Task: estimate the r²SCAN result for ordered Ga0.75Al0.25N in P3m1.
Answer: lowest q = 0 optical phonon frequency ν_opt (minus sign if imaginary) 111.1 cm⁻¹

Measurements on unstrained MnSi (P213) find a density of 5.9 g/cm³ (given as specific gravity).
Task: estimate the PBEsol result for B20 manganese monosilicide (-2.25% biaxial strain parallel to (001)).
Answer: density 6.371 g/cm3, average nearest-neighbor distance ⟨d_NN⟩ 2.239 Å, shortest Mn–X distance (X in the first shell) 2.239 Å, longest Mn bond length in the first coordination shell 2.760 Å and strain perpendicular to the (001) plane 1.418 %

Q: What does WC give for HfTi2VO8 in P2 (+1.6% biaxial strain parallel to (010))?
A: The total magnetic moment per atom is 0.08 Bohr magnetons per atom.

Q: What does PBE give for ordered W0.375Mo0.625N in Cm?
A: The density of states N(E) averaged over approximately E_F ± 0.4 eV is 0.391 states/eV per atom.

Q: What does r²SCAN give for LaCoCuSi2 in I-4m2?
A: The density of states N(E) averaged over approximately E_F ± 0.2 eV is 0.477 states/eV per atom, the spin polarization near the Fermi level is -29.94 % and the largest atomic spin magnetic moment is 1.377 Bohr magnetons.

Q: What does rev-vdW-DF2 give for MoRu in P-6m2?
A: The density of states N(E) averaged over approximately E_F ± 0.2 eV is 0.927 states/eV per atom and the average electron speed at the Fermi level is 5.034 10⁵ m/s.

Q: What does PBE give for Ge2SiN4 in Cc (under +1.2% shear between [100] and [010]) (remark: doubtful)?
A: The hole effective mass (harmonic mean over directions) is 1.430 m0.

Task: estimate the PBEsol result for BaMnAu2 in P4/mmm (+1% biaxial strain in the (110) plane, other dimensions held).
Answer: density of states N(E) averaged over approximately E_F ± 0.2 eV 0.679 states/eV per atom, average electron speed at the Fermi level 4.729 10⁵ m/s, spin polarization near the Fermi level -42.22 %, largest atomic spin magnetic moment 3.892 Bohr magnetons, E_strain 2.298 meV per atom and mean in-plane normal stress in the tension-positive convention 1.700 GPa

Q: What does PET-MAD-S 1.6 (machine-learned potential) give for TiTaVSi6 in P2?
A: The ΔE_f is -0.48 eV atom⁻¹.

Task: estimate the PBE result for CaYAl8 in Cmmm.
Answer: V/N 20.5 Å^3/atom

Task: estimate the MACE-MPA-0 (machine-learned potential) result for Y2MnNiO6 in P-6m2.
Answer: V/N 12.9 Å^3/atom

Q: What does r²SCAN give for ZnIn2SiO6 in P-6m2?
A: The V/N is 11.6 Å^3/atom.